Computed values

| compound | space group | case | functional | remark | result | measured |
|---|---|---|---|---|---|---|
| Ag2LiNbSe4 | P-42m | - | r²SCAN | - | magnetic moment 0.00 Bohr magnetons per atom | - |
| Mg5SnTe3 | R3m | - | r²SCAN | - | magnetic moment 0.00 Bohr magnetons per atom | - |
| AcLaMo2N6 | Pmc2_1 | - | r2SCAN+D4 | - | magnetic moment 0.00 Bohr magnetons per atom | - |
| H13Li5Ni2 | P4/m | - | r²SCAN | - | E_f -0.20 eV/atom | - |
| LiCoVSiO6 | C2 | gap: HSE06, wavelength: 589, thickness: 500 | r2SCAN+U | - | calculated Kane parameter Ep for the transition across the lowest direct bandgap 0.03 eV | - |
| HfPdS2 | Pnma | - | r²SCAN | - | D_calc 7.83 g/cm3; energy relative to competing phases 90 meV/atom; cohesive energy (E_coh) 5.37 eV/atom | - |
| Ga6MnSc2 | Fm-3m | transition: Curie | PBE linear response | - | linear-response Curie–Weiss temperature ΘCW 678 K; width of the magnon spectrum calculated by linear response 240 meV | - |
| N4O3S4 | Cm | - | r2SCAN+D4 | - | D_calc 2.00 g/cm3; energy relative to competing phases 639 meV/atom | - |
| RuOsP8 | P21 | - | r²SCAN | - | E_f -0.49 eV/atom | - |
| Cs2Ni3S4 | Fmmm | - | r2SCAN+rVV10 | - | volume 23.6 Å^3/atom | - |
| α-lithium metagallate | - | - | PBE | - | shear modulus of elasticity 73 GPa; Young's modulus E 182 GPa | - |
| Al12Mg16Sm | I-43m | - | r²SCAN | 4f moments left out | magnetic moment 0.00 Bohr magnetons per atom | - |
| HfNi | Pnma | - | r²SCAN | - | D_calc 12.28 g/cm3; energy relative to competing phases 15 meV/atom; cohesive energy (E_coh) 5.99 eV/atom; electronic DOS g(EF) 0.60 per eV per atom | - |
| BaBeI4 | P4/nbm | - | DD-r2SCANH with spin-orbit coupling | - | calculated band gap 4.96 eV | - |
| C4Cl6N4S2 | P-1 | - | r2SCAN+D4 | - | volume 20.6 Å^3/atom | - |
| Zr3Pt4Sb4 | P-43m | - | r²SCAN | - | D_calc 10.00 g/cm3; cohesive energy (E_coh) 5.53 eV/atom | - |
| Cr2Mn3Se6 | R-3 | - | r²SCAN | - | D_calc 5.58 g/cm3; cohesive energy (E_coh) 3.74 eV/atom | - |
| AlHf2Ti4Zn | I4/mmm | - | r²SCAN | - | volume 17.5 Å^3/atom | - |
| Mn2FeBe3 | R-3m | - | PBE | - | E_f -0.14 eV/atom | - |
| HfWO5 | Cmcm | - | PBE | - | volume 19.9 Å^3/atom | - |
| K4O4TeW | P3m1 | - | r2SCAN+rVV10 | - | energy relative to competing phases 55 meV/atom | - |
| ferroelectric sodium nitrite | - | - | G0W0 with spin-orbit coupling | - | calculated band gap 7.09 eV | optical gap = 3.14 eV (single crystal, 298 K, approximate, optical absorption edge) |
| Hg2O (dimercury oxide) | C2/c | - | r2SCAN+rVV10 | - | E_f -0.28 eV/atom | - |
| K2CuCl4·2H2O | P4_2/mnm | - | r2SCAN+rVV10 | - | D_calc 2.52 g/cm3; energy relative to competing phases -3 meV/atom; cohesive energy (E_coh) 3.42 eV/atom | density = 2.392 g/cm³ |